DFT results

crystal	case	method	remark	average bond length for the stretching mode [Å]
(OH + H)/Si(100)-(2×1) with one pair on every dimer and all pairs oriented alike along the row	band of the symmetric Si-O stretch of O bonded to two Si (mixed with the symmetric Si-C stretch of CH3 bonded to Si; motion of the slab's own bonds; one mode per cell) at the reacting site after the step O-H* + SiMe3(NMe2) → O-SiMe3* + HNMe2, 1.2 nm² per periodic cell	DFT (PBEsol)	the product may have lower forms	1.662
hydroxylated (101) face of α-cristobalite SiO₂ with 4.9 OH nm⁻² present as single silanols	band of the symmetric C-H stretch of CH3 bonded to O (3 modes per cell) at the reacting site after the step O-H* + Hf(OMe)4 → O-Hf(OMe)3* + MeOH, 1.6 nm² per periodic cell	DFT (PBEsol)	the product may have lower forms	1.106